According to r2SCAN meta-GGA, tetragonal Al₃La₄O₁₀ (I4/mmm) has an average volume per atom of 11.7 Å3/atom.